Computed values

[PET-OMAD-S (machine-learned potential)] monoclinic SnIrTe4 in C2/m, +3% [001] uniaxial strain: energy relative to the unstrained cell = 4.201 meV/atom, uniaxial stress, positive in tension = 1.782 GPa
[PBEsol] orthorhombic Be2PN3 in Cmc21, +0.75% [001] uniaxial strain: energy relative to the unstrained cell = 0.734 meV/atom, uniaxial stress, positive in tension = 4.012 GPa
[r2SCAN] monoclinic BaCF in C2/m, +1.2% biaxial strain parallel to (001): energy relative to the unstrained cell = 1.478 meV/atom, mean in-plane stress, positive in tension = 0.910 GPa
[r2SCAN] monoclinic AgCu3Ba2O4 in C2/m, +2% axial strain along [010] at fixed cross-section: energy relative to the unstrained cell = 2.182 meV/atom, uniaxial stress, positive in tension = 1.996 GPa
[PBEsol] monoclinic BiYNa2Te3Se in Pm, -2% biaxial strain parallel to (010): energy relative to the unstrained cell = 5.014 meV/atom, mean in-plane stress, positive in tension = -1.387 GPa
[AM05] orthorhombic Cs2H2FCl3 in Fmm2, -2.4% [100] uniaxial strain: energy relative to the unstrained cell = 0.867 meV/atom, uniaxial stress, positive in tension = -0.345 GPa
[r2SCAN] BeTe in F-43m, +1% uniaxial strain along [001], other dimensions held: energy relative to the unstrained cell = 0.700 meV/atom, uniaxial stress, positive in tension = 1.006 GPa
[r2SCAN] monoclinic Zr3Cd2O8 in C2/m, -1.6% [001] uniaxial strain: energy relative to the unstrained cell = 1.885 meV/atom, uniaxial stress, positive in tension = -2.566 GPa
[r²SCAN+D3(BJ)] trigonal Zr3S2Se4 in P-3m1, +1% biaxial strain parallel to (0001): energy relative to the unstrained cell = 2.233 meV/atom, mean in-plane stress, positive in tension = 1.432 GPa
[PBEsol] rhombohedral LaFeO3 in R-3c, -1% uniaxial strain along [0001] (remark: doubtful): energy relative to the unstrained cell = 0.763 meV/atom, uniaxial stress, positive in tension = -2.103 GPa
[GFN1-xTB (tight binding)] cubic boron nitride in F-43m, [110]–[001] shear strain: +1.5%: energy relative to the unstrained cell = 1.787 meV/atom, shear stress = 6.504 GPa
[r2SCAN] BaSrCu2S2F2 in P4mm, +3.6% shear strain between [110] and [001]: energy relative to the unstrained cell = 2.849 meV/atom, shear stress = 1.422 GPa
[PBEsol] monoclinic ordered In0.5Ga0.25Al0.25P0.75Sb0.25 in Cm, -1% biaxial strain parallel to (001): energy relative to the unstrained cell = 1.494 meV/atom, mean in-plane stress, positive in tension = -0.978 GPa
[BEEF-vdW] tetragonal In3CuSb2Te2 in P-4m2, -2% [100] uniaxial strain: energy relative to the unstrained cell = 2.059 meV/atom, uniaxial stress, positive in tension = -0.968 GPa
[r2SCAN] Sc2InGaN4 in P3m1, +1.6% uniaxial strain along [0001]: energy relative to the unstrained cell = 1.121 meV/atom, uniaxial stress, positive in tension = 1.852 GPa
[r2SCAN] Tl2BaSn2Te4 in C2/m, -1.5% uniaxial strain along [010]: energy relative to the unstrained cell = 1.063 meV/atom, uniaxial stress, positive in tension = -0.619 GPa